Simulation summary

crystal	space group	case	method	remark	result
low-cristobalite SiO$_{2}$ (101) facet terminated by single silanols at 4.9/nm²	-	Si atom (in C3H9OSi; bonded to O and 2 C, and to O of the surface) of the adsorbed product of the step O-SiMe3* + H2O2 → O-SiMe2(OMe)* + H2O (earlier: SiMe3(NMe2) binds at O-H and loses NMe2 as HNMe2), at a coverage of 0.61/nm²	HSE06 ΔSCF on r²SCAN+rVV10 geometries	not checked against measurements; the product may have lower forms	Si 2p3/2 CLS (reference: Si bonded to N and 3 C in SiMe3(NMe2) vapor) 1.49 eV
EtSH adsorbed on W(110), with half a layer of O in threefold hollows (2×1)	-	molecular adsorbate, areal density 0.88 nm⁻²	vdW-DF2	not checked against measurements; at best metastable, as a reacted form is lower in r2SCAN+rVV10	energy of adsorption, negative when adsorption is favorable -0.64 eV
MoO2Br adsorbed on Si-terminated tetragonal MoSi2(112)	-	-	optB88-vdW//rev-vdW-DF2	the same calculation in rev-vdW-DF2 missed its lab check; the surface itself rearranges	E$_{ad}$ (negative = bound) -4.85 eV; formation energy w.r.t. Mo(s) + HBr(g) + H$_{2}$O(g) + H$_{2}$(g) -3.45 eV
amorphous InGaZnO$_{4}$ quenched at 3 K/ps	-	O atom (bonded to 1 In and 2 Ga; 2.50 Å from the defect) at an O vacancy holding two H (charge 0; as two H on metals; the missing O was bonded to 1 In, 1 Ga and 1 Zn; nearest metals Zn at 2.1 Å, In at 2.1 Å, Zn at 2.7 Å, Ga at 3.0 Å and Ga at 3.1 Å)	LAK on r²SCAN geometries	such values missed their lab check; a learned potential made the glass	¹⁷O C_Q 5.22 MHz
gaseous GeF(OH)2	-	name: fluorodihydroxogermanium	ωB97M-V//ωB97X-D3(BJ)	-	Ge(4s) character of the hole left by vertical ionisation 31 %; O(2p) character of the hole left by vertical ionisation 31 %; Ge(4p) character of the hole left by vertical ionisation 23 %; F(2p) character of the hole left by vertical ionisation 9 %; share of the vertical-ionization hole orbital not accounted for by the isolated atoms' occupied shells 5 %; rms radius of the hole orbital for vertical ionization 1.7 angstrom
β-trisilicon tetranitride	-	N vacancy next to a Mg-for-Si substitution, lowest-energy configuration for each charge state	HSE	not checked against measurements	lowest principal elastic dipole moment at charge +1 and E$_{F}$ = E$_{v}$ (positive sign: defect expands the lattice) 13.7 eV; middle principal elastic dipole moment at charge +1, Fermi level at VBM (sign convention: positive expands the crystal) 14.2 eV; P$_{max}$(q = +1, E$_{F}$ = E$_{VBM}$), largest eigenvalue of the elastic dipole tensor (positive = expansion) 23.7 eV
a free-standing (111) film of 5 cation layers cut from cubic P-43m HfO2	-	at -6% biaxial strain, bare, held to its symmetry	r²SCAN+rVV10	not checked against measurements; keeps its phase only while its symmetry is held; the k-mesh can miss a band edge	depth of the bulk conduction band minimum below the vacuum level of the positive polar face 2.65 eV; electron affinity from the bulk CBM at the negative polar surface 2.96 eV
Si at the fcc Al Σ5 (310)[001] symmetric tilt GB	-	1 solute atom per 1.01 nm²	GGA-PBEsol	the same calculation in r2SCAN missed its lab check	minimum segregation energy over all sites, relative to a substitutional site in bulk Al (negative if bound) -0.21 eV
clean (100)-oriented TiN surface	-	reaction Ru(EtCp)2 → C14H17Ru* + H* (by C-H scission, on the surface's metal atoms; Ru(EtCp)2 = bis(ethylcyclopentadienyl)ruthenium) at a full inhibitor layer of trimethoxy(propyl)silane (bound by Si(nPr)(OMe)3 → SiC5H13O2* + CH3O*; 1.7 per nm²), in-plane cell area 1.78 nm²	rev-vdW-DF2//r²SCAN+rVV10	not checked against measurements; from a constrained structure, not a true saddle; other bonds change too	energy of the transition state with respect to the separated reactants 1.75 eV; transition-state energy difference between the inhibited and uninhibited surfaces (inhibited − uninhibited, each at its best site) 1.26 eV
reaction 2 AlH3(N(CH3)3)(g) + Rh(CH2CHCH2)(CO)2(g) → RhAl(s) + AlH2(CH2CHCH2)(g) + 2 N(CH3)3(g) + 2 CO(g) + 2 H2(g)	-	-	r²SCAN+rVV10//rev-vdW-DF2	this method missed its lab check, putting depositions too far uphill	electronic energy change of the reaction, ΔE -0.21 eV; free energy change of the reaction at 200 °C, 1 bar of each gas -2.94 eV; free energy change of the reaction at 300 °C, 1 bar of each gas -3.45 eV; free energy change of the reaction at 400 °C, 1 bar of each gas -3.97 eV
gas-phase dissociation GeH3(SMe) → GeH3 + SMe	-	-	ωB97M-V//ωB97X-D3(BJ)	not checked against measurements	bond dissociation energy at 0 K 3.12 eV
Ru(0001) (clean surface)	-	TaCl5 adsorbed, in-plane cell area 1.01 nm²	RPBE//r²SCAN+rVV10	not checked against measurements	adsorption energy for molecular (undissociated) adsorption, negative if favorable -1.25 eV
electron-impact cracking of NbFCl gas to NbCl⁺ + F + 2e⁻	-	-	PBE0-D3(BJ)//ωB97X-D3(BJ)	not checked against measurements	thermodynamic threshold energy at 0 K 13.54 eV
wurtzite GaN co-doped with Mg (4.17% of cation sites) and Si (4.17% of cation sites)	-	zero pressure, one Ga$_{44}$Mg$_{2}$Si$_{2}$N$_{48}$ SQS, single-domain state	LDA	not checked against measurements	piezoelectric coefficient e$_{33}$ 0.85 C/m²; piezoelectric coefficient e$_{31}$ -0.47 C/m²; piezoelectric coefficient e$_{15}$ -0.33 C/m²; piezoelectric modulus e$_{31}$,f of a laterally clamped film -0.69 C/m²
Rh (elemental rhodium)	#225	W solute	PBEsol on r²SCAN geometries	the same calculation in r2SCAN missed its lab check on differences between solutes	equilibrium activation energy for diffusion by the vacancy mechanism, relative to its most stable site 4.50 eV
electron attachment to an isolated ZrF$_{2}$(NH$_{2}$) molecule with dissociation into neutral ZrF$_{2}$ and the NH$_{2}$⁻ anion	-	-	PBE0-D3(BJ)//ωB97X-D3(BJ)	not checked against measurements; a ground state's spin is unsure	thermodynamic threshold energy at 0 K 3.97 eV